Relaxed structures from a DFT study of a Ga vacancy near the interface of pseudomorphic Al0.25Ga0.75N on GaN(0001)

They can include metastable forms and reference structures, such as a clean host or a free molecule. Learned potentials proposed many of the starting structures, and made any amorphous part.

A periodic cell (Al20Ga139N160, charge +3), relaxed in r2SCAN:
319
Lattice="12.7344 0 0 0 11.0283 0 0 0 25.7721" pbc="T T T"
N 0.003 1.837 0.72
N 3.189 1.836 0.673
N 6.376 1.836 0.719
N 9.562 1.835 0.677
N 1.595 4.586 0.726
N 4.783 4.584 0.719
N 7.966 4.59 0.717
N 11.153 4.592 0.724
N 0.006 7.348 0.674
N 3.19 7.348 0.734
N 6.378 7.346 0.672
N 9.563 7.352 0.722
N 1.603 10.104 0.733
N 4.783 10.105 0.733
N 7.975 10.105 0.718
N 11.149 10.108 0.719
Ga 1.601 0.927 1.317
Ga 4.778 0.928 1.32
Ga 7.975 0.919 1.327
Ga 11.145 0.918 1.337
Ga 0.003 3.669 1.348
Ga 3.189 3.665 1.332
Ga 6.379 3.673 1.337
Ga 9.56 3.668 1.33
Ga 1.584 6.426 1.324
Ga 4.797 6.423 1.315
Ga 7.969 6.431 1.325
Ga 11.156 6.432 1.335
Ga -0.001 9.177 1.318
Ga 3.194 9.184 1.336
Ga 6.388 9.177 1.315
Ga 9.564 9.187 1.344
N 1.599 0.923 3.294
N 4.78 0.929 3.301
N 7.975 0.915 3.298
N 11.155 0.911 3.316
N 0.006 3.661 3.319
N 3.189 3.658 3.31
N 6.382 3.671 3.303
N 9.566 3.672 3.299
N 1.586 6.42 3.306
N 4.801 6.412 3.293
N 7.977 6.43 3.295
N 11.165 6.433 3.311
N 0.004 9.179 3.294
N 6.399 9.177 3.292
N 9.576 9.186 3.315
N 3.202 9.179 3.35
Ga 0.009 1.828 3.94
Ga 3.181 1.826 3.936
Ga 6.389 1.838 3.913
Ga 9.563 1.839 3.924
Ga 1.596 4.576 3.923
Ga 4.787 4.571 3.917
Ga 7.976 4.592 3.916
Ga 11.152 4.593 3.928
Ga 3.199 7.295 3.856
Ga 6.391 7.338 3.913
Ga 9.568 7.346 3.924
Ga 0.007 7.357 3.94
Ga 1.572 10.121 3.852
Ga 4.834 10.123 3.854
Ga 7.989 10.108 3.917
Ga 11.161 10.105 3.939
N 0.032 1.805 5.931
N 3.163 1.797 5.932
N 6.376 1.828 5.884
N 9.562 1.841 5.89
N 1.6 4.583 5.896
N 4.774 4.568 5.892
N 7.971 4.593 5.883
N 11.164 4.599 5.9
N 3.205 7.311 5.886
N 6.384 7.338 5.885
N 9.574 7.349 5.892
N 0.029 7.387 5.935
N 1.617 10.097 5.864
N 4.825 10.108 5.882
N 7.992 10.104 5.891
N 11.196 10.102 5.929
Ga 3.22 9.169 6.064
Ga 4.79 0.924 6.494
Ga 7.975 0.918 6.51
Ga 11.139 0.922 6.527
Ga 3.18 3.65 6.52
Ga 0.007 3.658 6.519
Ga 6.386 3.669 6.499
Ga 9.564 3.682 6.516
Ga 1.593 6.412 6.499
Ga 4.811 6.401 6.49
Ga 7.987 6.425 6.512
Ga 11.165 6.44 6.526
Ga 6.416 9.169 6.49
Ga 9.588 9.183 6.516
Ga 1.59 0.85 6.565
Ga 0.064 9.222 6.566
N 4.763 0.91 8.457
N 7.952 0.919 8.473
N 11.097 0.944 8.478
N 0.002 3.629 8.481
N 3.15 3.587 8.486
N 6.378 3.678 8.464
N 9.562 3.709 8.475
N 1.595 6.42 8.463
N 4.798 6.403 8.458
N 7.983 6.446 8.472
N 11.213 6.495 8.488
N 6.399 9.165 8.457
N 9.618 9.195 8.48
N 1.486 0.614 8.634
N 0.22 9.429 8.636
Ga 6.396 1.87 9.12
Ga 9.529 1.876 9.122
Ga 1.566 4.527 9.13
Ga 4.775 4.509 9.12
Ga 7.973 4.614 9.12
Ga 11.158 4.62 9.121
Ga 6.397 7.329 9.129
Ga 9.58 7.357 9.126
Ga 8.037 10.119 9.12
Ga 3.146 1.732 9.151
Ga 12.667 1.8 9.158
Ga 3.198 6.999 9.214
Ga 0.068 7.417 9.153
N 1.468 10.181 9.163
Ga 11.158 10.18 9.157
Ga 5.089 10.265 9.21
N 1.493 10.167 10.75
N 3.169 7.356 11.047
N 4.762 10.119 11.045
N 3.158 1.835 11.066
N 6.341 1.841 11.06
N 9.52 1.858 11.065
N 12.686 1.863 11.082
N 1.579 4.609 11.066
N 4.751 4.601 11.059
N 7.944 4.607 11.065
N 11.127 4.619 11.065
N 6.357 7.354 11.06
N 9.54 7.363 11.069
N 12.73 7.375 11.069
N 7.931 10.118 11.06
N 11.1 10.142 11.083
Ga 3.123 9.225 11.58
Ga 7.942 0.932 11.726
Ga 11.096 0.947 11.745
Ga 1.541 0.953 11.668
Ga 4.753 0.953 11.741
Ga 3.164 3.683 11.725
Ga 6.359 3.687 11.715
Ga 9.535 3.692 11.724
Ga 12.705 3.7 11.723
Ga 1.552 6.433 11.743
Ga 4.793 6.431 11.739
Ga 7.957 6.436 11.727
Ga 11.125 6.448 11.724
Ga 6.371 9.172 11.74
Ga 9.523 9.196 11.722
Ga 12.681 9.215 11.668
N 3.139 9.216 13.53
N 1.6 0.931 13.613
N 6.348 3.686 13.643
N 12.72 3.689 13.648
N 9.53 9.2 13.649
N 12.728 9.178 13.614
N 4.727 0.945 13.663
N 7.97 0.947 13.668
N 11.088 0.952 13.677
N 3.165 3.646 13.662
N 9.536 3.655 13.669
N 1.547 6.461 13.664
N 4.788 6.463 13.664
N 7.912 6.461 13.668
N 11.161 6.466 13.665
N 6.344 9.162 13.665
Al 3.159 1.842 14.271
Ga 6.353 1.849 14.306
Ga 12.715 1.847 14.291
Al 9.529 1.854 14.293
Ga 1.576 4.601 14.306
Ga 4.758 4.599 14.305
Ga 7.944 4.605 14.305
Ga 11.127 4.609 14.305
Ga 3.164 7.379 14.272
Al 6.355 7.358 14.291
Ga 9.536 7.362 14.305
Al 12.718 7.371 14.271
Ga 1.572 10.12 14.28
Ga 4.741 10.113 14.272
Ga 7.942 10.123 14.308
Ga 11.125 10.122 14.291
N 3.164 1.843 16.153
N 9.535 1.847 16.173
N 6.35 1.881 16.244
N 12.726 1.88 16.233
N 1.55 4.589 16.243
N 4.791 4.586 16.242
N 7.914 4.585 16.245
N 11.162 4.587 16.245
N 3.171 7.407 16.215
N 6.354 7.359 16.169
N 9.538 7.395 16.245
N 12.723 7.368 16.154
N 1.612 10.098 16.219
N 4.721 10.094 16.216
N 7.974 10.099 16.245
N 11.102 10.097 16.234
Ga 4.75 0.927 16.85
Ga 1.574 6.452 16.849
Al 3.168 9.199 16.849
Ga 1.585 0.928 16.856
Ga 7.951 0.931 16.864
Ga 11.124 0.93 16.855
Ga 3.17 3.673 16.858
Al 6.353 3.684 16.857
Ga 9.538 3.678 16.864
Al 12.723 3.684 16.852
Ga 4.766 6.448 16.854
Ga 7.941 6.444 16.863
Ga 11.14 6.447 16.858
Ga 6.349 9.191 16.855
Al 9.539 9.198 16.853
Ga 12.723 9.192 16.856
N 6.358 3.681 18.741
N 12.727 3.68 18.737
N 3.174 9.196 18.732
N 9.543 9.197 18.738
N 1.617 0.941 18.803
N 4.732 0.94 18.799
N 7.983 0.944 18.81
N 11.103 0.943 18.804
N 3.175 3.641 18.805
N 9.543 3.644 18.81
N 1.553 6.46 18.799
N 4.797 6.459 18.803
N 7.917 6.458 18.81
N 11.17 6.459 18.806
N 6.355 9.159 18.803
N 12.728 9.159 18.803
Al 3.176 1.841 19.415
Ga 6.357 1.849 19.417
Al 9.544 1.843 19.416
Ga 12.727 1.849 19.417
Ga 1.578 4.598 19.414
Ga 4.772 4.597 19.417
Ga 7.945 4.596 19.42
Ga 11.142 4.597 19.417
Ga 3.175 7.365 19.418
Al 6.358 7.358 19.415
Ga 9.545 7.365 19.417
Al 12.729 7.358 19.415
Ga 1.591 10.11 19.419
Ga 4.76 10.11 19.418
Ga 7.956 10.11 19.417
Ga 11.13 10.111 19.417
N 3.18 1.839 21.303
N 9.549 1.84 21.303
N -0.001 7.355 21.304
N 6.363 7.355 21.304
N 6.363 1.877 21.373
N 12.733 1.878 21.373
N 1.556 4.58 21.371
N 4.804 4.579 21.373
N 7.923 4.578 21.375
N 11.173 4.579 21.373
N 3.18 7.393 21.374
N 9.549 7.392 21.372
N 1.623 10.092 21.375
N 4.739 10.092 21.374
N 7.988 10.092 21.373
N 11.108 10.092 21.373
Ga 1.595 0.924 21.976
Ga 4.766 0.924 21.976
Ga 7.963 0.925 21.974
Ga 11.134 0.925 21.974
Ga 3.18 3.671 21.973
Al 6.364 3.678 21.975
Ga 9.549 3.671 21.975
Al 12.732 3.678 21.975
Ga 1.583 6.438 21.976
Ga 4.779 6.439 21.976
Ga 7.951 6.439 21.974
Ga 11.147 6.439 21.974
Al 3.181 9.192 21.98
Ga 6.365 9.185 21.975
Al 9.549 9.192 21.975
Ga 12.732 9.185 21.976
N 1.628 0.937 23.94
N 4.743 0.937 23.939
N 7.997 0.939 23.936
N 11.11 0.938 23.935
N 3.184 3.635 23.935
N 9.555 3.635 23.937
N 0.002 3.676 23.873
N 6.369 3.675 23.872
N 1.561 6.451 23.94
N 4.811 6.452 23.94
N 7.929 6.453 23.935
N 11.18 6.452 23.936
N 0.003 9.15 23.94
N 3.186 9.188 23.88
N 6.37 9.15 23.939
N 9.555 9.189 23.872
Ga -0.001 1.842 24.527
Al 3.186 1.838 24.536
Ga 6.372 1.841 24.526
Al 9.555 1.838 24.54
Ga 1.59 4.589 24.53
Ga 4.781 4.589 24.525
Ga 7.96 4.592 24.526
Ga 11.149 4.593 24.53
Al 0.002 7.35 24.537
Al 6.373 7.35 24.535
Ga 3.186 7.353 24.531
Ga 9.556 7.356 24.529
Ga 1.598 10.106 24.531
Ga 4.776 10.106 24.53
Ga 7.969 10.107 24.526
Ga 11.141 10.108 24.527

A periodic cell (Al20Ga139N160, charge +3), relaxed in r2SCAN:
319
Lattice="12.7344 0 0 0 11.0283 0 0 0 25.7721" pbc="T T T"
N 3.179 1.835 0.675
N 6.355 1.836 0.723
N 9.54 1.834 0.674
N 12.727 1.838 0.718
N 1.583 4.586 0.726
N 4.766 4.592 0.724
N 7.946 4.59 0.717
N 11.137 4.584 0.719
N 3.176 7.35 0.719
N 9.538 7.348 0.717
N 12.726 7.346 0.688
N 6.353 7.351 0.677
N 1.582 10.104 0.733
N 4.764 10.108 0.719
N 7.944 10.105 0.718
N 11.129 10.105 0.733
Ga 1.591 0.927 1.318
Ga 4.761 0.918 1.337
Ga 7.951 0.918 1.327
Ga 11.129 0.928 1.32
Ga 3.179 3.663 1.336
Ga 6.356 3.673 1.342
Ga 9.537 3.667 1.325
Ga 12.726 3.67 1.344
Ga 1.588 6.426 1.324
Ga 4.769 6.432 1.335
Ga 7.938 6.431 1.325
Ga 11.129 6.423 1.316
Ga 3.182 9.183 1.33
Ga 6.351 9.182 1.332
Ga 9.528 9.182 1.328
Ga 12.722 9.179 1.323
N 1.586 0.923 3.295
N 4.757 0.911 3.316
N 7.945 0.914 3.298
N 11.132 0.929 3.302
N 3.175 3.659 3.312
N 6.35 3.674 3.307
N 9.534 3.669 3.296
N 12.726 3.66 3.317
N 1.591 6.42 3.306
N 4.755 6.432 3.311
N 7.935 6.43 3.295
N 11.119 6.413 3.293
N 3.177 9.181 3.302
N 6.34 9.184 3.307
N 9.517 9.179 3.3
N 12.714 9.177 3.341
Ga 0.001 1.825 3.933
Ga 3.173 1.829 3.944
Ga 6.354 1.838 3.92
Ga 9.528 1.838 3.917
Ga 1.588 4.576 3.923
Ga 4.762 4.593 3.928
Ga 7.942 4.592 3.916
Ga 11.127 4.571 3.917
Ga 6.349 7.347 3.927
Ga 9.525 7.337 3.909
Ga 12.717 7.298 3.862
Ga 3.175 7.356 3.936
Ga 1.607 10.121 3.853
Ga 4.757 10.105 3.939
Ga 7.926 10.108 3.917
Ga 11.086 10.123 3.855
N 0.019 1.797 5.93
N 3.151 1.806 5.932
N 6.355 1.841 5.888
N 9.541 1.828 5.886
N 1.583 4.582 5.895
N 4.752 4.599 5.9
N 7.946 4.592 5.883
N 11.142 4.567 5.892
N 6.342 7.349 5.894
N 9.533 7.338 5.883
N 12.711 7.312 5.89
N 3.154 7.386 5.933
N 1.564 10.096 5.865
N 4.721 10.102 5.929
N 7.924 10.103 5.891
N 11.093 10.107 5.884
Ga 12.696 9.17 6.074
Ga 4.778 0.922 6.526
Ga 7.941 0.917 6.51
Ga 11.127 0.924 6.495
Ga 0.002 3.649 6.519
Ga 3.175 3.659 6.519
Ga 6.352 3.682 6.515
Ga 9.53 3.669 6.499
Ga 1.59 6.412 6.499
Ga 4.751 6.44 6.526
Ga 7.93 6.425 6.512
Ga 11.104 6.4 6.491
Ga 6.329 9.183 6.516
Ga 9.501 9.168 6.49
Ga 1.591 0.85 6.566
Ga 3.119 9.221 6.565
N 4.82 0.944 8.478
N 7.964 0.918 8.473
N 11.155 0.91 8.458
N 0.032 3.586 8.489
N 3.18 3.63 8.479
N 6.354 3.709 8.477
N 9.538 3.677 8.462
N 1.588 6.42 8.462
N 7.934 6.446 8.472
N 11.117 6.401 8.458
N 4.703 6.495 8.487
N 6.298 9.194 8.478
N 9.518 9.165 8.459
N 1.695 0.616 8.633
N 2.962 9.427 8.637
Ga 6.387 1.875 9.124
Ga 9.521 1.87 9.118
Ga 1.618 4.527 9.13
Ga 11.139 4.507 9.12
Ga 4.756 4.619 9.121
Ga 7.946 4.613 9.12
Ga 9.519 7.327 9.131
Ga 6.336 7.359 9.124
Ga 7.877 10.118 9.12
Ga 0.036 1.731 9.154
Ga 3.249 1.801 9.154
Ga 12.719 7 9.21
Ga 3.114 7.415 9.155
N 1.712 10.18 9.164
Ga 4.76 10.18 9.157
Ga 10.831 10.264 9.21
N 1.689 10.168 10.749
N 0.013 7.36 11.041
N 11.16 10.119 11.045
N 0.025 1.831 11.072
N 9.576 1.843 11.055
N 3.232 1.867 11.077
N 6.397 1.856 11.069
N 1.607 4.609 11.066
N 4.785 4.619 11.065
N 7.977 4.606 11.065
N 11.161 4.601 11.059
N 3.187 7.372 11.073
N 6.377 7.366 11.064
N 9.559 7.351 11.065
N 4.823 10.142 11.082
N 7.981 10.118 11.06
Ga 0.059 9.222 11.594
Ga 4.818 0.947 11.744
Ga 7.978 0.932 11.726
Ga 1.645 0.954 11.668
Ga 11.16 0.953 11.742
Ga 0.018 3.684 11.714
Ga 3.211 3.699 11.733
Ga 6.381 3.694 11.713
Ga 9.557 3.685 11.726
Ga 1.627 6.433 11.743
Ga 4.794 6.448 11.723
Ga 7.956 6.436 11.726
Ga 11.126 6.43 11.739
Ga 3.237 9.217 11.655
Ga 6.393 9.194 11.733
Ga 9.545 9.174 11.729
N 1.644 0.931 13.613
N 0.015 3.682 13.64
N 6.379 3.691 13.645
N 0.041 9.178 13.557
N 3.187 9.214 13.588
N 9.57 9.198 13.643
N 8.008 0.947 13.667
N 11.128 0.944 13.664
N 4.767 0.952 13.676
N 9.566 3.65 13.666
N 3.195 3.653 13.67
N 1.573 6.46 13.663
N 4.816 6.467 13.665
N 7.941 6.461 13.668
N 11.189 6.462 13.662
N 6.385 9.165 13.671
Ga 0.024 1.842 14.288
Al 3.201 1.847 14.275
Al 9.563 1.848 14.29
Ga 6.387 1.855 14.308
Ga 1.604 4.601 14.306
Ga 4.789 4.609 14.305
Ga 7.97 4.604 14.305
Ga 11.158 4.599 14.304
Al 0.017 7.375 14.256
Ga 3.198 7.374 14.286
Al 6.38 7.362 14.29
Ga 9.559 7.358 14.307
Ga 1.61 10.12 14.28
Ga 4.788 10.122 14.29
Ga 7.974 10.123 14.307
Ga 11.171 10.113 14.274
N 0.009 7.373 16.141
N 3.188 1.845 16.158
N 9.564 1.846 16.169
N 0.016 1.879 16.229
N 6.379 1.882 16.247
N 1.569 4.589 16.242
N 4.815 4.587 16.245
N 7.939 4.585 16.246
N 11.186 4.587 16.242
N 3.192 7.403 16.228
N 6.377 7.359 16.17
N 9.561 7.395 16.243
N 1.631 10.099 16.22
N 4.75 10.097 16.232
N 8.002 10.1 16.245
N 11.131 10.094 16.218
Ga 1.592 6.452 16.849
Al 3.192 9.2 16.849
Al 9.565 9.198 16.849
Ga 1.609 0.929 16.856
Ga 4.776 0.93 16.854
Ga 7.976 0.931 16.864
Ga 11.15 0.927 16.851
Al 0.01 3.682 16.852
Ga 3.192 3.676 16.858
Al 6.376 3.685 16.858
Ga 9.561 3.677 16.863
Ga 4.788 6.447 16.858
Ga 7.961 6.444 16.863
Ga 11.163 6.449 16.854
Ga 0.012 9.192 16.856
Ga 6.375 9.19 16.858
N 0.005 3.679 18.736
N 6.372 3.683 18.741
N 3.186 9.197 18.734
N 9.559 9.197 18.735
N 1.629 0.941 18.803
N 4.746 0.943 18.803
N 7.998 0.943 18.81
N 11.117 0.941 18.801
N 3.187 3.642 18.806
N 9.557 3.643 18.809
N 1.562 6.46 18.799
N 4.81 6.459 18.806
N 7.932 6.458 18.81
N 11.184 6.459 18.803
N 0.006 9.158 18.802
N 6.371 9.159 18.806
Ga 0.005 1.848 19.417
Al 3.188 1.842 19.415
Ga 6.371 1.85 19.417
Al 9.557 1.842 19.415
Ga 1.59 4.598 19.414
Ga 4.785 4.597 19.417
Ga 7.958 4.597 19.42
Ga 11.155 4.597 19.416
Al 0.006 7.358 19.416
Ga 3.186 7.365 19.417
Al 6.37 7.358 19.415
Ga 9.557 7.365 19.417
Ga 1.603 10.111 19.419
Ga 4.773 10.111 19.416
Ga 7.971 10.11 19.417
Ga 11.143 10.111 19.418
N 3.183 1.84 21.303
N 9.553 1.839 21.304
N 0.001 7.355 21.304
N 6.367 7.354 21.303
N 0.001 1.877 21.373
N 6.367 1.878 21.373
N 1.559 4.58 21.371
N 4.807 4.579 21.373
N 7.926 4.578 21.375
N 11.176 4.58 21.373
N 3.182 7.393 21.373
N 9.552 7.392 21.374
N 1.624 10.092 21.375
N 4.741 10.092 21.372
N 7.992 10.092 21.373
N 11.111 10.092 21.375
Ga 1.599 0.924 21.976
Ga 4.769 0.925 21.974
Ga 7.965 0.925 21.974
Ga 11.136 0.924 21.976
Al 0 3.678 21.974
Ga 3.183 3.671 21.974
Al 6.365 3.678 21.976
Ga 9.551 3.671 21.974
Ga 1.585 6.438 21.976
Ga 4.781 6.439 21.974
Ga 7.951 6.439 21.974
Ga 11.149 6.439 21.976
Ga 0 9.184 21.978
Al 3.183 9.192 21.978
Ga 6.366 9.184 21.973
Al 9.55 9.192 21.977
N 1.623 0.937 23.94
N 4.736 0.939 23.935
N 7.987 0.939 23.936
N 11.103 0.937 23.939
N 3.179 3.635 23.936
N 9.546 3.635 23.935
N 6.361 3.675 23.874
N 12.731 3.675 23.872
N 1.552 6.451 23.94
N 4.805 6.452 23.936
N 7.917 6.453 23.936
N 11.173 6.452 23.94
N 6.361 9.149 23.935
N 12.729 9.149 23.944
N 3.178 9.19 23.876
N 9.546 9.191 23.876
Al 3.181 1.838 24.538
Ga 6.36 1.842 24.53
Al 9.543 1.837 24.537
Ga 12.73 1.842 24.525
Ga 1.585 4.589 24.53
Ga 4.773 4.593 24.53
Ga 7.949 4.592 24.526
Ga 11.141 4.589 24.526
Al 12.729 7.349 24.542
Ga 3.18 7.354 24.526
Al 6.36 7.352 24.539
Ga 9.543 7.354 24.524
Ga 1.59 10.106 24.531
Ga 4.768 10.109 24.527
Ga 7.953 10.107 24.526
Ga 11.133 10.106 24.53

A periodic cell (Al20Ga139N160, charge +4, net moment 1 μB), relaxed in r2SCAN:
319
Lattice="12.7344 0 0 0 11.0283 0 0 0 25.7721" pbc="T T T"
N 0.004 1.847 0.719
N 3.193 1.848 0.671
N 6.382 1.848 0.714
N 9.563 1.844 0.675
N 1.597 4.601 0.717
N 4.788 4.599 0.714
N 7.969 4.601 0.716
N 11.152 4.604 0.72
N 0.006 7.359 0.675
N 3.191 7.361 0.736
N 6.38 7.357 0.672
N 9.562 7.363 0.723
N 1.604 10.114 0.736
N 4.785 10.113 0.733
N 7.977 10.115 0.719
N 11.151 10.115 0.719
Ga 1.604 0.939 1.31
Ga 4.785 0.939 1.306
Ga 7.978 0.929 1.322
Ga 11.145 0.925 1.327
Ga 0.004 3.684 1.331
Ga 3.193 3.683 1.315
Ga 6.381 3.684 1.329
Ga 9.561 3.676 1.323
Ga 1.586 6.438 1.317
Ga 4.798 6.438 1.311
Ga 7.969 6.441 1.321
Ga 11.155 6.442 1.329
Ga 0.001 9.188 1.316
Ga 3.195 9.197 1.335
Ga 6.391 9.188 1.312
Ga 9.566 9.197 1.342
N 1.605 0.944 3.29
N 4.795 0.942 3.284
N 7.98 0.926 3.295
N 11.154 0.916 3.305
N 0.007 3.686 3.299
N 3.197 3.689 3.289
N 6.386 3.686 3.297
N 9.566 3.679 3.295
N 1.588 6.436 3.302
N 4.802 6.436 3.29
N 7.976 6.442 3.293
N 11.162 6.446 3.307
N 0.009 9.191 3.3
N 6.403 9.191 3.291
N 9.579 9.199 3.317
N 3.202 9.199 3.361
Ga 1.572 10.144 3.847
Ga 4.839 10.142 3.845
Ga 9.568 1.846 3.916
Ga 0 1.853 3.9
Ga 3.204 1.857 3.892
Ga 6.397 1.853 3.901
Ga 1.599 4.591 3.904
Ga 4.795 4.595 3.901
Ga 7.979 4.604 3.906
Ga 11.151 4.605 3.909
Ga 3.198 7.313 3.852
Ga 0.007 7.364 3.928
Ga 6.393 7.355 3.906
Ga 9.565 7.359 3.914
Ga 7.992 10.121 3.911
Ga 11.165 10.114 3.935
N 0.008 1.847 5.873
N 6.393 1.846 5.877
N 9.575 1.84 5.889
N 3.212 1.854 5.865
N 1.603 4.596 5.883
N 4.791 4.605 5.879
N 7.978 4.605 5.877
N 11.155 4.609 5.884
N 3.195 7.338 5.89
N 0.022 7.382 5.93
N 6.385 7.359 5.882
N 9.566 7.362 5.888
N 1.613 10.141 5.889
N 4.828 10.131 5.88
N 7.997 10.115 5.89
N 11.208 10.1 5.943
Ga 3.218 9.201 6.05
Ga 7.983 0.927 6.5
Ga 11.159 0.925 6.51
Ga 1.613 0.957 6.454
Ga 4.8 0.951 6.471
Ga 0.001 3.682 6.491
Ga 3.202 3.689 6.489
Ga 6.392 3.687 6.484
Ga 9.563 3.682 6.498
Ga 1.592 6.42 6.488
Ga 4.809 6.433 6.481
Ga 7.98 6.435 6.502
Ga 11.146 6.44 6.499
Ga 0.075 9.206 6.544
Ga 6.416 9.187 6.48
Ga 9.588 9.19 6.511
N 4.787 0.944 8.448
N 1.595 1.167 8.384
N 7.967 0.917 8.47
N 11.146 0.908 8.482
N 3.2 3.691 8.466
N 6.385 3.692 8.456
N 9.549 3.677 8.465
N 12.714 3.679 8.467
N 1.572 6.405 8.463
N 7.961 6.445 8.469
N 11.138 6.444 8.468
N 4.786 6.451 8.456
N 6.395 9.183 8.454
N 9.61 9.188 8.484
N 0.186 9.248 8.687
Ga 9.549 1.849 9.114
Ga 3.219 1.86 9.111
Ga 6.419 1.885 9.11
Ga 12.688 1.85 9.116
Ga 1.574 4.527 9.11
Ga 4.809 4.567 9.108
Ga 7.974 4.61 9.112
Ga 11.117 4.591 9.11
Ga 6.388 7.349 9.124
Ga 9.545 7.351 9.126
Ga 8.03 10.12 9.113
Ga 3.171 7.009 9.21
Ga 12.713 7.235 9.168
Ga 11.134 10.15 9.186
Ga 5.094 10.296 9.197
N 1.388 9.515 9.331
N 1.417 9.71 10.595
N 3.181 1.836 11.05
N 4.749 10.116 11.033
N 6.348 1.831 11.056
N 9.531 1.833 11.06
N 12.697 1.828 11.062
N 1.579 4.58 11.061
N 4.771 4.596 11.054
N 7.946 4.594 11.062
N 11.108 4.583 11.059
N 3.17 7.308 11.062
N 9.526 7.347 11.072
N 12.691 7.291 11.078
N 6.351 7.351 11.06
N 7.92 10.11 11.057
N 11.075 10.12 11.104
Ga 3.192 9.15 11.617
Ga 4.77 0.943 11.748
Ga 7.944 0.919 11.727
Ga 3.192 3.715 11.732
Ga 6.368 3.673 11.718
Ga 9.521 3.664 11.729
Ga 12.689 3.709 11.722
Ga 4.804 6.413 11.748
Ga 7.943 6.42 11.73
Ga 11.079 6.399 11.746
Ga 12.572 9.112 11.72
Ga 6.37 9.164 11.741
Ga 9.488 9.176 11.736
Ga 11.094 0.924 11.757
Ga 1.57 1.212 11.798
Ga 1.548 6.401 11.758
N 3.136 9.203 13.539
N 6.348 3.675 13.645
N 12.717 3.674 13.645
N 12.714 9.154 13.631
N 1.604 0.939 13.655
N 4.727 0.936 13.666
N 7.97 0.935 13.667
N 11.089 0.939 13.684
N 3.168 3.638 13.663
N 9.531 3.639 13.671
N 1.541 6.444 13.674
N 7.905 6.45 13.67
N 11.149 6.447 13.676
N 4.785 6.453 13.67
N 6.337 9.155 13.665
N 9.521 9.187 13.657
Al 3.186 1.845 14.308
Ga 6.359 1.842 14.315
Al 9.523 1.842 14.303
Ga 12.688 1.848 14.332
Ga 1.574 4.587 14.321
Ga 4.765 4.593 14.318
Ga 7.941 4.595 14.314
Ga 11.116 4.592 14.32
Ga 9.524 7.349 14.321
Al 12.709 7.343 14.294
Ga 3.161 7.358 14.289
Al 6.352 7.351 14.3
Ga 1.565 10.098 14.284
Ga 4.744 10.107 14.289
Ga 7.935 10.114 14.319
Ga 11.109 10.11 14.313
N 3.167 1.84 16.172
N 9.534 1.839 16.178
N 6.35 1.874 16.248
N 1.548 4.579 16.249
N 4.79 4.58 16.249
N 7.912 4.578 16.249
N 3.167 7.4 16.223
N 6.351 7.354 16.173
N 12.719 7.357 16.165
N 1.607 10.093 16.215
N 4.718 10.089 16.223
N 11.098 10.09 16.244
N 12.722 1.875 16.252
N 11.16 4.577 16.252
N 9.534 7.387 16.253
N 7.97 10.093 16.25
Ga 1.585 0.922 16.87
Ga 4.755 0.92 16.868
Ga 7.95 0.925 16.876
Ga 11.117 0.923 16.875
Ga 3.17 3.672 16.877
Al 6.353 3.678 16.867
Ga 9.535 3.67 16.875
Al 12.72 3.681 16.872
Ga 1.571 6.444 16.864
Ga 4.766 6.444 16.866
Ga 7.936 6.437 16.875
Ga 11.134 6.439 16.873
Al 3.165 9.194 16.857
Ga 6.347 9.184 16.867
Al 9.533 9.19 16.866
Ga 12.719 9.184 16.868
N 6.356 3.679 18.746
N 12.726 3.679 18.748
N 3.171 9.195 18.735
N 9.541 9.194 18.744
N 1.616 0.938 18.809
N 4.732 0.938 18.808
N 7.982 0.941 18.816
N 11.101 0.94 18.814
N 3.174 3.64 18.815
N 9.541 3.642 18.816
N 1.551 6.457 18.806
N 4.795 6.457 18.808
N 7.915 6.455 18.815
N 11.168 6.456 18.813
N 6.353 9.157 18.809
N 12.727 9.157 18.807
Al 3.175 1.839 19.424
Ga 6.357 1.848 19.427
Al 9.542 1.842 19.426
Ga 12.726 1.847 19.428
Ga 1.577 4.597 19.427
Ga 4.773 4.597 19.427
Ga 7.944 4.595 19.429
Ga 11.14 4.595 19.429
Ga 3.174 7.364 19.426
Al 6.357 7.356 19.423
Ga 9.542 7.363 19.427
Al 12.727 7.356 19.423
Ga 1.589 10.108 19.43
Ga 4.758 10.108 19.428
Ga 7.954 10.108 19.427
Ga 11.128 10.108 19.427
N 3.18 1.841 21.308
N 9.548 1.842 21.309
N 6.363 7.357 21.308
N 12.733 7.357 21.308
N 6.363 1.879 21.378
N 12.733 1.879 21.378
N 1.556 4.583 21.378
N 4.805 4.582 21.377
N 7.924 4.58 21.378
N 11.173 4.581 21.378
N 3.18 7.396 21.378
N 9.548 7.394 21.377
N 1.622 10.094 21.379
N 4.738 10.094 21.378
N 7.988 10.094 21.377
N 11.108 10.094 21.378
Ga 1.596 0.927 21.982
Ga 4.766 0.926 21.981
Ga 7.964 0.927 21.979
Ga 11.133 0.927 21.98
Ga 3.181 3.674 21.977
Al 6.365 3.681 21.979
Ga 9.549 3.673 21.98
Al 12.732 3.681 21.981
Ga 1.583 6.443 21.981
Ga 4.779 6.443 21.98
Ga 7.95 6.442 21.979
Ga 11.146 6.442 21.979
Al 3.181 9.195 21.985
Ga 6.364 9.187 21.981
Al 9.549 9.194 21.98
Ga 12.732 9.187 21.982
N 1.629 0.943 23.943
N 4.745 0.943 23.942
N 7.999 0.944 23.937
N 11.111 0.944 23.937
N 3.186 3.642 23.936
N 9.555 3.642 23.938
N 0.002 3.682 23.875
N 6.371 3.682 23.873
N 1.561 6.46 23.942
N 4.812 6.46 23.941
N 7.929 6.459 23.938
N 11.181 6.46 23.938
N 0.004 9.157 23.943
N 3.187 9.196 23.883
N 6.371 9.157 23.942
N 9.555 9.195 23.874
Ga 0 1.848 24.527
Al 3.188 1.845 24.535
Ga 6.375 1.849 24.523
Al 9.556 1.844 24.539
Ga 1.591 4.598 24.525
Ga 4.784 4.597 24.523
Ga 7.961 4.599 24.526
Ga 11.148 4.6 24.528
Al 0.002 7.357 24.538
Ga 3.187 7.361 24.532
Al 6.374 7.357 24.536
Ga 9.556 7.363 24.529
Ga 1.599 10.113 24.532
Ga 4.777 10.112 24.53
Ga 7.97 10.114 24.527
Ga 11.141 10.114 24.527
